First-principles data

NaAsSTe (space group Pmm2) by PET-OMAD-S (machine-learned potential) => formation enthalpy -0.29 eV per atom
La2Ag3Cu3Al4 (space group Amm2) by r2SCAN => formation enthalpy -0.36 eV per atom
Sn2Si3Ge5 (space group Cm) by PBEsol => formation enthalpy 0.06 eV per atom
Lu3GeN3O2 (space group Fmm2, #42) by PBEsol => formation enthalpy -1.91 eV per atom
InAuSb2 (space group P3m1, #156) by RPBE+D3 (remark: doubtful: it includes the strain energy of another functional's geometry) => formation enthalpy 0.15 eV per atom
CsO3Cl (space group P21/m, #11) by PBEsol => formation enthalpy -0.86 eV per atom; vs experimental value: CsO3Cl (R3m): formation enthalpy = -98.4 kcal/mol (298 K)
Pb6TeS2Se3 (space group Cm, #8) by r2SCAN (remark: doubtful: it includes the strain energy of another functional's geometry) => formation enthalpy -0.59 eV per atom
NaPd2O3 (space group R-3m, #166) by PBEsol => formation enthalpy -0.84 eV per atom